Computed values

At the r2SCAN molecular dynamics level, one impact of a neutral 25 eV Ar atom on hydroxylated monoclinic-HfO2(-111) carrying 2.3 terminal and 2.3 bridging OH/nm² (straight down the normal, aimed 0.89 Å off the O atom sitting 1.8 Å below the top and 1.97 Å off the O atom sitting 1.3 Å below the top, slab at 0 K) (remark: not checked against measurements; one trajectory, not a mean) shows an angle between the outgoing direction of the reflected Ar and the surface normal of 13 degrees and a scattering angle θ of reflected argon (from the direction of incidence) of 167 degrees.